- metathesis reaction GaF₃ + SiH₂Cl₂ → GaHF₂ + SiHCl₂F in the gas phase: ωB97M-V//ωB97X-D3(BJ) (remark: not checked against measurements) 298 K activation enthalpy for the singlet channel measured from the separated-reactant asymptote 3.5 kJ mol⁻¹
- gas-phase abstraction Cu(iPr-amd) + CH3 → Cu(CH3CH(CH3)NC(CH2)NCH(CH3)CH3) + CH4, iPr-amd: N,N'-diisopropylacetamidinate: r²SCAN-D4//ωB97X-D3(BJ) (remark: the same calculation in ωB97M-V missed its lab check on activation energies) enthalpy of the doublet transition state relative to the separated reactants at 298 K 23.8 kJ mol⁻¹
- the gas-phase protolysis SiCl(CH3)3 + CH3OH → SiCl(CH3)2(OCH3) + CH4: PW6B95-D3(BJ)//ωB97X-D3(BJ) (remark: the same calculation in ωB97M-V missed its lab check on activation energies) 298 K activation enthalpy for the singlet channel measured from the separated-reactant asymptote 156.1 kJ mol⁻¹
- gas-phase formation of Mo(HCOO)Cl₃ and HCl from MoCl₄ and HCOOH by protonolysis: CCSD(T)//ωB97X-D3(BJ) (remark: the same calculation in ωB97M-V missed its lab check on activation energies; its basis overbinds saddles with such heavy atoms, so the barrier is probably too low) enthalpic barrier at 298 K from infinitely separated reactants along the triplet reaction path 16.6 kJ mol⁻¹
- the gas-phase reaction Zr(NEt2)4 → ZrH(NEt2)3 + EtN=CHMe: r²SCAN-D4//PBE0-D3(BJ) (remark: not checked against measurements; the saddle lies below the separated products) enthalpy of activation, ΔH‡, at T = 298 K for one step 155.2 kJ mol⁻¹
- gas-phase reaction InEt3 + H2S → InEt2(SH) + C2H6: r²SCAN-D4//PBE0-D3(BJ) (remark: not checked against measurements; the barrier from the reactants' complex may be much higher) Δ‡H (one step, 298 K, from separated reactants) 4.4 kJ mol⁻¹
- gas-phase reaction SiH2I2 + HF → SiH2FI + HI: PBE0-D3(BJ) (remark: not checked against measurements; the barrier from the reactants' complex may be much higher) Δ‡H (one step, 298 K, from separated reactants) 96.0 kJ mol⁻¹, entropic term ΔS‡ of the one-step barrier at 298 K and 1 bar, measured from separated reactants -133 J/(mol K)
- gas-phase reaction SiI3OH → SiI2O + HI: rev-vdW-DF2//PBE0-D3(BJ) (remark: the same calculation in ωB97M-V missed its lab check on main-group barriers; the saddle lies below the separated products) ΔH‡ at 298 K for one step 191.1 kJ mol⁻¹
- metathesis reaction SiCl₄ + SiH₃N(CH₃)₂ → SiCl₃N(CH₃)₂ + SiH₃Cl in the gas phase: PBE0-D3(BJ)//ωB97X-D3(BJ) (remark: not checked against measurements; part of the path wasn't followed, so the barrier may be higher) 298 K activation enthalpy for the singlet channel measured from the separated-reactant asymptote 61.7 kJ mol⁻¹
- gas-phase reaction Al(CH3CH(CH2)CH3)2(Me-amd) → Al(CH3CH(CH2)CH3)(Me-amd)(CH3) + CH3CHCH2, Me-amd: N,N'-dimethylacetamidinate: ωB97M(2)//PBE0-D3(BJ) (remark: the same calculation in ωB97M-V missed its lab check on main-group barriers) ΔH‡ at 298 K for one step 226.2 kJ mol⁻¹
- the gas-phase reaction GeF4 + H2O → GeF3(OH) + HF: PBE0-D3(BJ) (remark: not checked against measurements; the barrier from the reactants' complex may be much higher) Δ‡H (one step, 298 K, from separated reactants) 44.5 kJ mol⁻¹, entropic term ΔS‡ of the one-step barrier at 298 K and 1 bar, measured from separated reactants -135 J/(mol K)
- gas-phase reaction GeMe3(NEt2) → GeHMe3 + EtN=CHMe: ωB97M-V//PBE0-D3(BJ) (remark: not checked against measurements) enthalpy of activation, ΔH‡, at T = 298 K for one step 311.1 kJ mol⁻¹, single-step Gibbs free energy barrier at 298 K and 1 bar 312 kJ mol⁻¹, single-step Gibbs free energy barrier at 500 K and 1 bar 312 kJ mol⁻¹, single-step Gibbs free energy barrier at 700 K and 1 bar 312 kJ mol⁻¹
- the gas-phase reaction BiPh3 + NH3 → BiPh2(NH2) + C6H6: ωB97M(2)//PBE0-D3(BJ) (remark: not checked against measurements; the barrier from the reactants' complex may be much higher) Δ‡H (one step, 298 K, from separated reactants) 167.5 kJ mol⁻¹
- metathesis reaction WCl₅ + SiH₂I₂ → WCl₄I + SiH₂ClI in the gas phase: PBE0-D3(BJ)//ωB97X-D3(BJ) (remark: not checked against measurements; strong spin-orbit coupling is left out) enthalpy of the doublet transition state relative to the separated reactants at 298 K 39.7 kJ mol⁻¹
- gas-phase reaction Ni(MeCp)2 + NH3 → Ni(MeCp)(NH2) + MeCpH: r²SCAN-D4//PBE0-D3(BJ) (remark: not checked against measurements; the saddle lies below the separated products; the barrier from the reactants' complex may be much higher) Δ‡H (one step, 298 K, from separated reactants) 120.5 kJ mol⁻¹
- gas-phase reaction TiBr4 + HF → TiFBr3 + HBr: CCSD(T)//PBE0-D3(BJ) (remark: not checked against measurements; the barrier from the reactants' complex may be much higher) Δ‡H (one step, 298 K, from separated reactants) 43.7 kJ mol⁻¹
- gas-phase reaction WCl5 + NH3 → WCl4(NH2) + HCl: CCSD(T)//PBE0-D3(BJ) (remark: not checked against measurements; spin-orbit coupling is treated only roughly; the barrier from the reactants' complex may be much higher) Δ‡H (one step, 298 K, from separated reactants) 15.2 kJ mol⁻¹
- gas-phase reaction Rh(acac)(C2H4)2 + H2 → RhH(C2H4)2 + Hacac, acac: acetylacetonato: PBE0-D3(BJ) (remark: not checked against measurements; the saddle lies below the separated products; oxidative addition wasn't searched) Δ‡H (one step, 298 K, from separated reactants) 106.9 kJ mol⁻¹, entropic term ΔS‡ of the one-step barrier at 298 K and 1 bar, measured from separated reactants -93 J/(mol K)
- gas-phase reaction SiMe3(NEt2) + H2O → SiMe2(NEt2)(OH) + CH4: PBE0-D3(BJ) (remark: not checked against measurements; the barrier from the reactants' complex may be much higher) Δ‡H (one step, 298 K, from separated reactants) 177.4 kJ mol⁻¹, entropic term ΔS‡ of the one-step barrier at 298 K and 1 bar, measured from separated reactants -177 J/(mol K)
- gas-phase reaction Al(MeCp)(CH3)2 → AlH(CH3)2 + cyclo[C(CH2)CHCHCHCH]: RPBE//PBE0-D3(BJ) (remark: the same calculation in ωB97M-V missed its lab check on main-group barriers; a bond opens before this saddle, over an unknown barrier) ΔH‡ at 298 K for one step 153.5 kJ mol⁻¹
- gas-phase reaction cyclo[CH(SiH3)CHCHCHCH] → cyclo[C(SiH2)CHCHCHCH] + H2: PBE0-D3(BJ) (remark: the same calculation in ωB97M-V missed its lab check on main-group barriers) ΔH‡ at 298 K for one step 291.0 kJ mol⁻¹, activation entropy at 298 K and 1 bar (one step) 6 J/(mol K)
- gas-phase reaction SiI3N(CH3)2 → SiIN(CH3)2 + I2: r²SCAN+rVV10//PBE0-D3(BJ) (remark: the same calculation in ωB97M-V missed its lab check on main-group barriers; the saddle lies below the separated products) ΔH‡ at 298 K for one step 235.2 kJ mol⁻¹
- gas-phase reaction Hf(OEt)4 + NH3 → Hf(NH2)(OEt)3 + EtOH: ωB97M-V//PBE0-D3(BJ) (remark: not checked against measurements; the saddle lies below the separated products; the barrier from the reactants' complex may be much higher) Δ‡H (one step, 298 K, from separated reactants) 35.8 kJ mol⁻¹, one-step Gibbs free energy barrier at 298 K and 1 bar relative to the separated reactants 91 kJ mol⁻¹, one-step Gibbs free energy barrier at 500 K and 1 bar relative to the separated reactants 127 kJ mol⁻¹, one-step Gibbs free energy barrier at 700 K and 1 bar relative to the separated reactants 163 kJ mol⁻¹
- Al(CH₃)₂Cl + SiH₃N(CH₃)₂ → Al(N(CH₃)₂)(CH₃)Cl + SiH₃CH₃ (ligand exchange, gas phase): r²SCAN-D4//ωB97X-D3(BJ) (remark: not checked against measurements) 298 K activation enthalpy for the singlet channel measured from the separated-reactant asymptote -3.7 kJ mol⁻¹
- gas-phase reaction Rh(iPr-amd)(cod) + NH3 → Rh(NH2)(cod) + HiPr-amd, cod: 1,5-cyclooctadiene, iPr-amd: N,N'-diisopropylacetamidinato: ωB97M-V//PBE0-D3(BJ) (remark: not checked against measurements; the saddle lies below the separated products; the barrier from the reactants' complex may be much higher) Δ‡H (one step, 298 K, from separated reactants) 10.9 kJ mol⁻¹, one-step Gibbs free energy barrier at 298 K and 1 bar relative to the separated reactants 61 kJ mol⁻¹, one-step Gibbs free energy barrier at 500 K and 1 bar relative to the separated reactants 95 kJ mol⁻¹, one-step Gibbs free energy barrier at 700 K and 1 bar relative to the separated reactants 128 kJ mol⁻¹
- gas-phase reaction WOCl4 + HF → WOFCl3 + HCl: CCSD(T)//PBE0-D3(BJ) (remark: not checked against measurements; the barrier from the reactants' complex may be much higher) Δ‡H (one step, 298 K, from separated reactants) 26.3 kJ mol⁻¹
- gas-phase reaction Hf(MeCp)2(CH3)2 + cyclo[NHSiH2NHSiH2] → Hf(cyclo[NSiH2NHSiH2])(MeCp)(CH3)2 + MeCpH, second reactant: a molecular model of a silazane ring of two Si; surface modeled: silicon nitride; MeCpH: 1-methylcyclopentadiene: ωB97M-V//ωB97X-D3(BJ) (remark: not checked against measurements; a structure keeps a stray imaginary mode) 298 K activation enthalpy for the singlet channel measured from the separated-reactant asymptote 122.5 kJ mol⁻¹
- gas-phase reaction SiH3(StBu) → SiH2 + tBuSH: ωB97M(2)//PBE0-D3(BJ) (remark: not checked against measurements; the saddle lies below the separated products) enthalpy of activation, ΔH‡, at T = 298 K for one step 260.8 kJ mol⁻¹
- gas-phase reaction GeMe3(nPr) → GeHMe3 + propene: CCSD(T)//PBE0-D3(BJ) (remark: not checked against measurements) enthalpy of activation, ΔH‡, at T = 298 K for one step 380.2 kJ mol⁻¹
- gas-phase reaction Se(OMe)2 + NH3 → Se(NH2)(OMe) + MeOH: ωB97M-V//PBE0-D3(BJ) (remark: not checked against measurements; the barrier from the reactants' complex may be much higher) Δ‡H (one step, 298 K, from separated reactants) 135.0 kJ mol⁻¹, one-step Gibbs free energy barrier at 298 K and 1 bar relative to the separated reactants 181 kJ mol⁻¹, one-step Gibbs free energy barrier at 500 K and 1 bar relative to the separated reactants 213 kJ mol⁻¹, one-step Gibbs free energy barrier at 700 K and 1 bar relative to the separated reactants 243 kJ mol⁻¹
- the gas-phase reaction Y(vinyl)3 → YH(vinyl)2 + C2H2: r²SCAN-D4//PBE0-D3(BJ) (remark: not checked against measurements; the saddle lies below the separated products) enthalpy of activation, ΔH‡, at T = 298 K for one step 149.9 kJ mol⁻¹
- the gas-phase reaction Se(OtBu)2 + H2O → Se(OH)(OtBu) + tBuOH: CCSD(T)//PBE0-D3(BJ) (remark: not checked against measurements; the barrier from the reactants' complex may be much higher) Δ‡H (one step, 298 K, from separated reactants) 138.9 kJ mol⁻¹